AlN(0001) surface with three F atoms per four surface Al atoms, surface Al atom (bonded to 3 N and F; 1.8 Å below the adsorbate-free surface's top heavy atom) beside intact adsorbed HNMe2, coverage = 1.00/nm2 by r2SCAN+rVV10 (remark: the slab has an unscreened polarization field; a bond of the surface opens) → shortest Al–N bond 1.86 Å, d_max(Al–N) 1.92 Å, d_Al-F 1.91 Å